Simulation summary

With r²SCAN, we obtain for a fluorine interstitial defect (F_i) in cubic Y2O3 (Ia-3) (remark: the guest may have taken a host atom's site) a Bader charge of the F atom in charge state +1 of -0.86 e. Calculations on wurtzite-structure ZnO with 8.33% of its cation sites occupied by Ca ((0001) layer biaxially strained by -1%, one Zn44Ca4O48 quasirandom cell, no configurational averaging) with LDA (remark: not checked against measurements) yield a unit-cell edge length a of 3.198 Å and a c-axis length of 5.226 Å.